Simulation summary

With EAM (force field), we obtain for FePtNi$_2$ [P4mm] (remark: without LO-TO splitting) a highest-frequency Γ mode without LO–TO splitting of 296 cm⁻¹. With EAM (force field), we obtain for Fe$_3$Co$_5$ [Pmm2] a volume of 11 Å³/atom. Calculations on Bi$_4$Sb$_2$Te$_9$ [C2/m] (under biaxial strain of +3% in the (001) plane) with PET-OMat-S+D3(BJ) (machine-learned potential) yield a total energy per atom referenced to zero strain of 9.111 meV atom⁻¹ and an average in-plane stress (tensile positive) of 1.402 GPa. Calculations on MnFePtCo$_5$ [Pmmm] (under uniaxial strain of -3.6% in the [001] direction, other dimensions fixed) with DFT (PBEsol) (remark: doubtful) yield a N(E) within ~0.2 eV of E$_F$ of 1.543 states/eV per atom, a near-E$_F$ spin polarization of 10.17 % and a total energy per atom referenced to zero strain of 16.55 meV atom⁻¹. Calculations on RhPt$_2$Ni [P3m1] (in the CoPt$_2$Ni lattice) with DFT (PBEsol) yield a N(E) within ~0.2 eV of E$_F$ of 1.674 states/eV per atom, an average Fermi velocity of 2.868 10⁵ m/s, a near-E$_F$ spin polarization of -17.55 % and a largest atomic spin magnetic moment of 0.764 μB. Calculations on LiPbGe [P63/mmc] with AM05 yield a volume of 22 Å³/atom. Calculations on W2MoReS8 [P3m1] (-0.8% biaxial strain in the (11-20) plane) with PBE+D3(BJ) yield a (11$\bar{2}$0) out-of-plane strain of 0.191 %. Calculations on GdCoAgB$_2$ [I$\bar{4}$m2] (under 8 GPa) with DFT (PBEsol) yield a net spin moment of 1.5 Bohr magnetons per atom. With LDA+U, we obtain for NiPtF$_6$ [R$\bar{3}$] (under biaxial strain of +1.5% in the (0001) plane, other dimensions fixed) a calculated electronic band gap of 2.0 eV. Calculations on ordered Ge$_{0.6}$Si$_{0.4}$ [R3m] with DFT (PBE) (remark: doubtful) yield an electron band mass of 0.07 mₑ. With EAM (force field), we obtain for Cu$_2$Al$_3$ [P$\bar{3}$m1] a frequency of the lowest Γ-point optical mode (negative values denote imaginary frequencies) of 106.8 cm⁻¹. Calculations on Bi4SeS [P3m1] with DFT-LDA (remark: doubtful: it includes the strain energy of another functional's geometry) yield a ΔH$_f$ of -0.2 eV/atom. With r2SCAN+D3(BJ), we obtain for ordered Sb$_2$Se$_{1.5}$Te$_{1.5}$ [P$\bar{1}$] (under biaxial strain of +2% in the (001) plane) a longest Se bond length in the first coordination shell of 3.157 Å and a (001) out-of-plane strain of -2.119 %. Calculations on Pb$_4$SSe$_2$Te [Pm] with DFT-LDA yield an electron band mass of 0.26 mₑ. Calculations on Cs$_4$HFCl$_2$ [Cmmm] with WC (remark: doubtful) yield a direction-averaged hole mass m$_h$ (harmonic mean) of 7.569 mₑ. With DFT (PBE), we obtain for CaCu3Zn2 [Cmmm] (-3% biaxial strain in the (010) plane, other dimensions held) (remark: doubtful) a total energy per atom referenced to zero strain of 22.88 meV atom⁻¹ and an average in-plane stress (tensile positive) of -6.856 GPa.